Simulation summary

HSE06 on r²SCAN geometries predicts that a Zn atom (bonded to 4 O; 3.21 Å from the defect) at an O vacancy holding one H (charge -1; as H on metal; the missing O was bonded to 3 In and 1 Zn; nearest metals Zn at 1.5 Å, Zn at 1.7 Å, Zn at 1.8 Å, Zn at 2.4 Å and Zn at 3.2 Å) in InGaZnO₄ in the amorphous state (remark: such values missed their lab check; a learned potential made the glass; metals trap two of the electrons, and in HSE06 such forms are almost never as stable as charge +1; includes a lasting rearrangement of the glass) has a ⁶⁷Zn quadrupole coupling constant (C_Q) of 21.2 MHz.